Calculated properties

SnCoMnTi (F-43m) by HSE06 hybrid DFT → volume 13.5 Å³ per atom
Ga4TeSeS2 (Cm) by PBEsol+D3(BJ) → volume 23.5 Å³ per atom
Hg2Cd2SeS2Te (Pm), +2% uniaxial deformation along [010] by Hartree-Fock → volume 31.3 Å³ per atom
Pt4Ti4Si3Ge (P-43m) by GGA-PBEsol → volume 16.8 Å³ per atom